Relaxed structures from a DFT study of interstitial Cl at the perfect 60° dislocation in Si (Fd-3m)

They can include metastable forms and reference structures, such as a clean host or a free molecule. Learned potentials proposed many of the starting structures, and made any amorphous part.

The defect in the dipole's cell (ClSi576, net moment 1 μB), relaxed in r2SCAN:
577
Lattice="18.2425 -18.9558 -1.0481 21.6862 18.9558 0.6063 0 0 15.3992" pbc="T T T"
Si 23.805 -0.395 -0.182
Si 25.95 0.445 -0.191
Si 17.603 -2.759 -0.06
Si 19.853 -16.196 0.015
Si 22.128 -15.395 0.024
Si 15.457 -3.597 0.007
Si 22.034 -3.565 -0.017
Si 24.219 -2.738 0.024
Si 15.513 -15.429 0.07
Si 15.649 -13.08 0.137
Si 22.283 -13.029 0.072
Si 24.552 -12.267 0.112
Si 17.852 -12.249 0.09
Si 17.884 -9.891 0.108
Si 24.587 -9.875 0.108
Si 20.092 -9.087 0.083
Si 13.489 -6.835 0.145
Si 20.026 -6.726 0.052
Si 26.82 -6.654 0.121
Si 15.628 -5.949 0.087
Si 22.232 -5.928 0.052
Si 29.067 -3.324 0.116
Si 11.287 -3.182 0.139
Si 13.537 -9.152 0.175
Si 26.84 -9.076 0.167
Si 29.073 -5.765 0.19
Si 11.338 -9.881 0.344
Si 31.544 -2.607 0.347
Si 10.887 -0.933 0.328
Si 9.12 -6.144 0.481
Si 38.844 -0.425 0.528
Si 32.274 -0.311 0.453
Si 34.55 0.407 0.524
Si 6.906 -6.786 0.603
Si 9.134 -3.857 0.585
Si 34.98 2.74 0.735
Si 4.987 -2.742 0.756
Si 30.808 3.843 0.899
Si 33.03 6.77 0.883
Si 5.438 -0.407 0.969
Si 7.71 0.315 1.035
Si 1.178 0.419 0.981
Si 30.815 6.128 1.003
Si 29.072 0.893 1.126
Si 8.405 2.624 1.133
Si 28.594 9.863 1.141
Si 28.656 3.142 1.329
Si 10.84 3.294 1.341
Si 10.84 5.748 1.295
Si 26.443 6.805 1.335
Si 13.083 9.065 1.313
Si 26.397 9.125 1.306
Si 24.299 13.066 1.35
Si 17.673 5.914 1.433
Si 24.296 5.933 1.395
Si 13.09 6.639 1.357
Si 19.885 6.709 1.431
Si 19.834 9.071 1.402
Si 15.34 9.862 1.373
Si 22.046 9.875 1.377
Si 22.094 12.234 1.397
Si 15.39 12.255 1.374
Si 17.668 13.019 1.414
Si 24.458 15.419 1.421
Si 15.615 2.729 1.494
Si 22.304 2.751 1.544
Si 17.823 3.549 1.514
Si 24.457 3.581 1.477
Si 17.893 15.381 1.497
Si 20.159 16.191 1.491
Si 13.963 -0.455 1.673
Si 20.524 -0.409 1.727
Si 27.192 -0.288 1.747
Si 16.1 0.392 1.661
Si 22.703 0.41 1.736
Si 18.781 -15.395 1.948
Si 18.718 -3.569 1.886
Si 25.521 -3.498 1.937
Si 14.355 -2.807 1.924
Si 20.894 -2.758 1.882
Si 16.55 -16.238 1.973
Si 18.941 -13.036 2.003
Si 21.176 -12.233 1.997
Si 21.216 -9.867 2.006
Si 16.789 -9.099 2.038
Si 23.452 -9.077 2.022
Si 16.722 -6.747 2.012
Si 23.404 -6.699 1.984
Si 18.903 -5.928 1.968
Si 25.637 -5.881 2.022
Si 12.348 -3.911 2.044
Si 27.77 -2.606 1.988
Si 14.583 -12.265 2.07
Si 14.607 -9.929 2.096
Si 27.97 -9.918 2.11
Si 30.223 -6.619 2.136
Si 12.425 -6.193 2.122
Si 32.511 -5.878 2.242
Si 10.232 -9.165 2.307
Si 32.642 -3.494 2.282
Si 34.996 -2.758 2.348
Si 31.19 0.708 2.267
Si 10.22 -6.865 2.367
Si 35.535 -0.433 2.444
Si 8.12 -2.949 2.545
Si 37.799 0.383 2.459
Si 5.86 -5.964 2.551
Si 5.936 -3.636 2.646
Si 33.973 3.611 2.675
Si 10.841 -0.9 2.772
Si 31.767 2.934 2.764
Si 34.063 5.941 2.777
Si 2.213 -0.397 2.905
Si 4.491 0.413 2.94
Si 8.566 -0.667 2.955
Si 4.97 2.748 2.996
Si 29.719 6.823 2.978
Si 29.694 9.127 3.037
Si 7.309 3.471 3.06
Si 7.425 5.861 3.093
Si 27.557 6.032 3.24
Si 9.709 6.604 3.196
Si 11.956 9.905 3.219
Si 25.31 9.927 3.226
Si 12.145 2.628 3.321
Si 14.282 5.881 3.304
Si 16.516 6.694 3.344
Si 23.19 6.725 3.319
Si 16.478 9.073 3.31
Si 23.136 9.078 3.294
Si 18.717 9.857 3.327
Si 18.771 12.223 3.339
Si 25.342 12.255 3.259
Si 21.011 13.026 3.333
Si 25.563 2.795 3.417
Si 14.39 3.498 3.382
Si 21.168 3.56 3.447
Si 27.66 3.703 3.367
Si 21.004 5.917 3.363
Si 21.21 15.384 3.403
Si 23.444 16.223 3.378
Si 12.679 0.308 3.501
Si 18.984 2.752 3.461
Si 17.205 -0.42 3.628
Si 19.369 0.405 3.621
Si 23.924 -0.387 3.679
Si 26.097 0.487 3.682
Si 22.087 -3.553 3.811
Si 17.596 -2.765 3.793
Si 24.305 -2.737 3.832
Si 19.847 -16.194 3.86
Si 15.489 -15.434 3.902
Si 22.121 -15.386 3.87
Si 22.282 -13.023 3.919
Si 17.849 -12.251 3.935
Si 20.095 -9.083 3.928
Si 20.035 -6.719 3.895
Si 15.623 -5.958 3.941
Si 22.246 -5.92 3.894
Si 15.457 -3.603 3.85
Si 11.21 -3.001 3.855
Si 15.641 -13.08 3.973
Si 24.55 -12.26 3.957
Si 17.885 -9.891 3.954
Si 24.59 -9.869 3.954
Si 26.844 -9.071 4.013
Si 13.499 -6.878 4.049
Si 26.83 -6.647 3.967
Si 29.08 -5.758 4.029
Si 29.075 -3.31 3.978
Si 13.538 -9.188 4.054
Si 11.332 -9.91 4.198
Si 31.508 -2.636 4.193
Si 32.082 -0.305 4.209
Si 9.128 -6.097 4.319
Si 34.429 0.407 4.328
Si 6.916 -6.759 4.445
Si 9.126 -3.798 4.412
Si 38.833 -0.434 4.367
Si 5.022 -2.744 4.62
Si 34.947 2.732 4.564
Si 33.018 6.737 4.739
Si 1.151 0.425 4.817
Si 30.811 3.775 4.774
Si 5.548 -0.42 4.858
Si 30.804 6.075 4.864
Si 7.886 0.293 4.973
Si 8.441 2.63 4.992
Si 28.597 9.888 4.985
Si 10.847 5.752 5.149
Si 26.431 6.841 5.133
Si 26.395 9.155 5.128
Si 10.856 3.302 5.199
Si 24.297 5.94 5.239
Si 13.094 6.64 5.21
Si 13.084 9.063 5.164
Si 15.338 9.863 5.225
Si 22.047 9.873 5.227
Si 22.097 12.232 5.246
Si 15.387 12.255 5.225
Si 24.307 13.06 5.209
Si 15.604 2.729 5.341
Si 28.728 2.962 5.329
Si 24.448 3.586 5.327
Si 17.669 5.91 5.283
Si 19.883 6.705 5.284
Si 19.834 9.068 5.252
Si 17.66 13.016 5.264
Si 17.837 15.379 5.315
Si 24.486 15.415 5.28
Si 20.12 16.187 5.324
Si 22.297 2.756 5.382
Si 17.819 3.543 5.365
Si 13.83 -0.501 5.495
Si 15.995 0.38 5.495
Si 22.701 0.414 5.542
Si 20.535 -0.409 5.551
Si 18.722 -3.573 5.721
Si 20.896 -2.76 5.697
Si 27.251 -0.316 5.685
Si 16.534 -16.234 5.81
Si 18.773 -15.399 5.792
Si 21.173 -12.237 5.846
Si 23.4 -6.705 5.831
Si 18.909 -5.93 5.813
Si 12.276 -3.742 5.809
Si 25.516 -3.509 5.789
Si 14.358 -2.81 5.764
Si 18.936 -13.04 5.851
Si 14.6 -12.28 5.923
Si 21.212 -9.871 5.854
Si 16.794 -9.098 5.886
Si 23.449 -9.083 5.87
Si 16.729 -6.744 5.86
Si 12.376 -6.067 5.938
Si 25.633 -5.89 5.868
Si 27.771 -2.638 5.858
Si 14.624 -9.954 5.955
Si 27.971 -9.914 5.957
Si 30.223 -6.612 5.98
Si 10.235 -9.148 6.145
Si 32.51 -5.867 6.093
Si 32.64 -3.477 6.135
Si 10.211 -6.845 6.205
Si 34.996 -2.752 6.194
Si 35.496 -0.421 6.246
Si 31.39 0.65 6.226
Si 37.779 0.386 6.283
Si 5.877 -5.958 6.408
Si 8.181 -2.949 6.421
Si 29.11 0.862 6.426
Si 5.979 -3.627 6.513
Si 34.019 3.618 6.536
Si 31.83 2.933 6.637
Si 34.079 5.945 6.631
Si 2.194 -0.393 6.72
Si 4.452 0.425 6.741
Si 4.97 2.754 6.832
Si 29.709 6.842 6.816
Si 8.769 -0.725 6.914
Si 7.309 3.486 6.898
Si 7.424 5.872 6.936
Si 29.697 9.144 6.877
Si 9.709 6.61 7.044
Si 27.585 3.869 7.141
Si 27.507 6.155 7.063
Si 23.141 9.08 7.145
Si 11.957 9.91 7.068
Si 25.326 9.904 7.086
Si 25.359 12.243 7.114
Si 12.148 2.596 7.18
Si 14.386 3.486 7.237
Si 14.279 5.872 7.157
Si 21.013 5.914 7.213
Si 16.512 6.688 7.195
Si 23.198 6.727 7.169
Si 16.476 9.067 7.156
Si 18.715 9.853 7.174
Si 18.769 12.219 7.182
Si 21.008 13.022 7.177
Si 21.205 15.38 7.222
Si 23.432 16.227 7.204
Si 18.989 2.75 7.309
Si 25.557 2.796 7.255
Si 21.175 3.555 7.298
Si 17.205 -0.417 7.441
Si 12.744 0.281 7.425
Si 19.381 0.403 7.448
Si 23.801 -0.393 7.509
Si 25.947 0.448 7.502
Si 22.03 -3.568 7.637
Si 17.602 -2.76 7.632
Si 24.214 -2.742 7.629
Si 19.853 -16.197 7.702
Si 22.128 -15.395 7.717
Si 20.024 -6.727 7.744
Si 22.23 -5.93 7.737
Si 15.456 -3.598 7.704
Si 15.512 -15.431 7.764
Si 15.648 -13.081 7.833
Si 22.283 -13.03 7.767
Si 17.851 -12.25 7.786
Si 24.552 -12.267 7.808
Si 17.883 -9.893 7.803
Si 24.587 -9.876 7.804
Si 20.091 -9.088 7.777
Si 13.488 -6.837 7.843
Si 26.821 -6.655 7.814
Si 15.627 -5.951 7.784
Si 11.288 -3.182 7.842
Si 13.535 -9.155 7.873
Si 26.841 -9.077 7.862
Si 29.075 -5.764 7.876
Si 29.066 -3.321 7.853
Si 11.335 -9.886 8.041
Si 10.888 -0.933 8.03
Si 31.55 -2.61 8.072
Si 32.275 -0.31 8.145
Si 9.12 -6.143 8.181
Si 38.847 -0.426 8.194
Si 34.551 0.404 8.216
Si 6.906 -6.786 8.303
Si 9.134 -3.857 8.288
Si 34.979 2.739 8.429
Si 4.988 -2.742 8.453
Si 30.801 3.831 8.595
Si 33.026 6.764 8.578
Si 5.439 -0.407 8.665
Si 7.711 0.315 8.734
Si 1.18 0.419 8.663
Si 30.809 6.119 8.701
Si 8.405 2.624 8.831
Si 28.594 9.863 8.841
Si 29.069 0.865 8.885
Si 28.651 3.121 9.045
Si 10.84 3.294 9.04
Si 10.841 5.747 8.994
Si 26.44 6.808 9.037
Si 13.084 9.063 9.01
Si 26.396 9.128 9.008
Si 24.299 13.067 9.046
Si 17.673 5.913 9.131
Si 24.294 5.934 9.096
Si 13.091 6.637 9.058
Si 19.885 6.708 9.13
Si 19.834 9.071 9.099
Si 15.341 9.859 9.072
Si 22.046 9.875 9.075
Si 22.094 12.234 9.092
Si 15.393 12.252 9.067
Si 17.671 13.017 9.11
Si 17.9 15.38 9.127
Si 24.458 15.419 9.113
Si 15.616 2.728 9.193
Si 22.302 2.75 9.241
Si 17.824 3.548 9.213
Si 24.454 3.581 9.176
Si 20.164 16.19 9.157
Si 13.965 -0.456 9.373
Si 20.517 -0.411 9.421
Si 16.103 0.39 9.36
Si 22.693 0.408 9.428
Si 27.149 -0.292 9.456
Si 18.793 -15.394 9.64
Si 18.723 -3.569 9.574
Si 25.356 -3.539 9.575
Si 14.36 -2.808 9.624
Si 20.9 -2.76 9.557
Si 27.536 -2.659 9.577
Si 16.567 -16.23 9.662
Si 18.942 -13.036 9.699
Si 21.175 -12.239 9.693
Si 21.206 -9.876 9.702
Si 16.791 -9.097 9.735
Si 23.438 -9.094 9.717
Si 16.723 -6.745 9.709
Si 23.374 -6.721 9.677
Si 18.904 -5.928 9.663
Si 25.598 -5.91 9.701
Si 12.352 -3.911 9.745
Si 14.588 -12.261 9.766
Si 14.609 -9.925 9.794
Si 27.968 -9.918 9.807
Si 30.226 -6.613 9.816
Si 12.426 -6.194 9.821
Si 32.8 -3.513 9.902
Si 10.232 -9.167 10.005
Si 32.533 -5.888 9.952
Si 35.114 -2.754 10.019
Si 31.242 0.719 9.976
Si 10.221 -6.866 10.066
Si 35.594 -0.415 10.118
Si 37.844 0.388 10.14
Si 8.117 -2.949 10.247
Si 5.859 -5.962 10.251
Si 5.931 -3.634 10.347
Si 33.988 3.623 10.372
Si 10.841 -0.9 10.474
Si 31.777 2.954 10.465
Si 34.066 5.951 10.473
Si 2.208 -0.396 10.595
Si 4.488 0.412 10.634
Si 8.564 -0.666 10.655
Si 4.968 2.747 10.692
Si 29.717 6.821 10.677
Si 29.694 9.125 10.736
Si 7.307 3.47 10.758
Si 7.423 5.86 10.79
Si 27.553 6.034 10.942
Si 9.709 6.603 10.895
Si 11.96 9.905 10.918
Si 25.307 9.931 10.926
Si 12.145 2.627 11.02
Si 14.283 5.88 11.004
Si 16.518 6.691 11.044
Si 23.189 6.726 11.019
Si 16.481 9.07 11.007
Si 23.134 9.08 10.994
Si 18.72 9.856 11.025
Si 18.777 12.223 11.032
Si 25.339 12.259 10.958
Si 21.015 13.027 11.029
Si 25.555 2.796 11.119
Si 14.391 3.496 11.083
Si 21.168 3.559 11.147
Si 27.653 3.705 11.069
Si 21.004 5.917 11.062
Si 21.206 15.386 11.085
Si 23.442 16.224 11.069
Si 12.681 0.307 11.201
Si 18.985 2.75 11.16
Si 17.207 -0.422 11.328
Si 19.37 0.403 11.32
Si 23.893 -0.391 11.378
Si 26.061 0.483 11.386
Si 15.468 -3.603 11.55
Si 22.048 -3.559 11.509
Si 17.611 -2.766 11.493
Si 24.248 -2.743 11.526
Si 19.848 -16.194 11.56
Si 15.55 -15.39 11.601
Si 22.121 -15.392 11.57
Si 22.275 -13.03 11.619
Si 17.866 -12.236 11.635
Si 20.097 -9.082 11.628
Si 20.028 -6.72 11.594
Si 15.627 -5.958 11.64
Si 22.236 -5.925 11.593
Si 28.386 -3.552 11.627
Si 11.211 -3.001 11.554
Si 15.663 -13.048 11.673
Si 24.543 -12.274 11.657
Si 17.89 -9.882 11.654
Si 24.568 -9.888 11.654
Si 26.819 -9.104 11.712
Si 13.502 -6.877 11.748
Si 26.761 -6.691 11.663
Si 29.026 -5.859 11.72
Cl 30.06 -2.09 11.666
Si 13.54 -9.188 11.753
Si 11.334 -9.909 11.897
Si 32.254 -2.448 11.906
Si 32.371 -0.095 11.917
Si 9.129 -6.098 12.018
Si 34.636 0.523 12.037
Si 6.915 -6.758 12.144
Si 9.126 -3.798 12.111
Si 38.846 -0.43 12.067
Si 5.012 -2.743 12.321
Si 35.021 2.825 12.269
Si 33.019 6.737 12.438
Si 1.16 0.424 12.517
Si 30.807 3.777 12.476
Si 5.54 -0.419 12.558
Si 30.804 6.077 12.564
Si 7.881 0.293 12.673
Si 8.437 2.63 12.692
Si 28.597 9.888 12.684
Si 10.847 5.752 12.848
Si 26.428 6.847 12.831
Si 26.393 9.16 12.827
Si 10.855 3.302 12.898
Si 24.295 5.941 12.94
Si 13.095 6.64 12.909
Si 13.087 9.065 12.863
Si 15.344 9.855 12.926
Si 22.047 9.876 12.927
Si 15.407 12.245 12.926
Si 22.096 12.236 12.947
Si 24.305 13.063 12.91
Si 15.605 2.728 13.041
Si 28.725 2.953 13.02
Si 24.443 3.587 13.03
Si 17.67 5.909 12.984
Si 19.884 6.705 12.984
Si 19.835 9.07 12.952
Si 17.677 13.011 12.964
Si 17.884 15.372 13.017
Si 24.474 15.419 12.981
Si 20.15 16.188 13.024
Si 22.294 2.755 13.084
Si 17.82 3.542 13.065
Si 13.832 -0.501 13.196
Si 15.998 0.379 13.196
Si 20.53 -0.411 13.257
Si 22.693 0.412 13.251
Si 18.728 -3.572 13.433
Si 20.904 -2.76 13.421
Si 27.22 -0.326 13.373
Si 16.551 -16.224 13.519
Si 18.785 -15.397 13.499
Si 21.172 -12.241 13.549
Si 23.375 -6.722 13.537
Si 18.912 -5.929 13.518
Si 12.28 -3.742 13.507
Si 25.365 -3.54 13.533
Si 14.363 -2.811 13.462
Si 18.938 -13.039 13.554
Si 14.607 -12.274 13.625
Si 21.204 -9.877 13.557
Si 16.797 -9.095 13.588
Si 23.438 -9.096 13.574
Si 16.731 -6.742 13.562
Si 12.378 -6.067 13.637
Si 25.6 -5.912 13.584
Si 27.558 -2.679 13.635
Si 14.627 -9.95 13.656
Si 27.967 -9.913 13.659
Si 30.219 -6.604 13.693
Si 10.236 -9.149 13.845
Si 32.526 -5.872 13.781
Si 10.212 -6.845 13.905
Si 32.786 -3.491 13.924
Si 35.101 -2.745 13.923
Si 31.429 0.663 13.928
Si 35.552 -0.402 13.976
Si 37.821 0.393 14.001
Si 5.876 -5.958 14.107
Si 8.178 -2.949 14.12
Si 29.124 0.833 14.069
Si 5.975 -3.626 14.212
Si 34.029 3.632 14.243
Si 31.837 2.948 14.339
Si 34.083 5.956 14.335
Si 2.187 -0.392 14.43
Si 4.448 0.425 14.447
Si 4.967 2.753 14.536
Si 29.71 6.843 14.516
Si 8.766 -0.724 14.613
Si 7.307 3.485 14.6
Si 7.422 5.871 14.638
Si 29.697 9.144 14.576
Si 9.708 6.61 14.744
Si 27.582 3.871 14.829
Si 27.507 6.156 14.756
Si 23.14 9.082 14.845
Si 11.958 9.911 14.766
Si 25.325 9.906 14.786
Si 25.357 12.245 14.815
Si 12.147 2.596 14.879
Si 14.386 3.486 14.936
Si 14.279 5.872 14.856
Si 21.012 5.915 14.914
Si 16.513 6.686 14.895
Si 23.198 6.729 14.87
Si 16.479 9.065 14.86
Si 18.716 9.854 14.876
Si 18.774 12.22 14.889
Si 21.011 13.025 14.882
Si 21.198 15.383 14.943
Si 23.427 16.228 14.915
Si 18.989 2.75 15.011
Si 25.557 2.794 14.956
Si 21.174 3.555 15.001
Si 17.206 -0.416 15.145
Si 12.743 0.281 15.124
Si 19.381 0.403 15.154
